PbTe2 (space group I4/mcm, no. 140) was studied in PBEsol (remark: without LO-TO splitting), where its maximum zone-center phonon frequency (no LO-TO splitting) equals 166 1/cm.
Ga5Sn (space group Cmmm) was studied in PBEsol, where its heat of formation equals 0.03 eV per atom.